When an O atom (neighbours Ga at 1.80 Å (which has 4 O), Zn at 1.91 Å (4 O), In at 2.21 Å (5 O); 3.5 Å from the defect) at an O vacancy holding one H (charge -1; as H on metal; the missing O was bonded to 2 In and 1 Ga; nearest metals Ga at 1.5 Å, In at 1.8 Å, In at 2.3 Å, Zn at 3.1 Å and Zn at 3.2 Å) in InGaZnO4 quenched into the amorphous state at 3 K ps⁻¹ is calculated with r2SCAN (remark: such values missed their lab check; a learned potential made the glass; it may ionize in a larger cell; metals trap two of the electrons, and in HSE06 such forms are almost never as stable as charge +1; the sign means little, as η is near 1), the quadrupole coupling C_Q of ¹⁷O is 4.73 MHz and the field-gradient asymmetry η is 0.87.